Simulation summary

Task: estimate the r²SCAN+rVV10 result for the reaction Hf(NMe2)4 → HfC8H24N4(H)* (in which the surface's O-H bond parts, with what it took from the surface in brackets; Hf(NMe2)4 = tetrakis(dimethylamido)hafnium) at a full inhibitor layer of (3-aminopropyl)triethoxysilane (bound by APTES + H* → SiC7H18NO2* + C2H6O; 1.7 per nm²) on amorphous HfO2 with 6.7 OH per nm² (1.19 nm² cell) (remark: one patch of a glass that a learned potential made).
Answer: q_Bader of the reacting O atom at the transition state -1.33 e, q_Bader of the reacting H atom at the transition state 0.57 e and q_Bader of the reacting N atom at the transition state -1.21 e

Q: What does transition-state theory on optB88-vdW//r²SCAN+rVV10 give for the reaction [C8H17S]* + Mo(CO)6 → [C8H17S]Mo(CO)5* + CO at a full inhibitor layer of 1-octanethiol (bound by OctSH → C8H17S* + ½ H2; 5.6 per nm²), less one molecule per cell, on pristine (100) surface of TiN (1.78 nm² supercell, gas pressure 10 Pa) (remark: not checked against measurements; from a constrained structure, not a true saddle; the reference layer relaxed to a lower form; with estimated vibrations)?
A: The log10 of the reactive sticking probability at 250 °C is -32.3.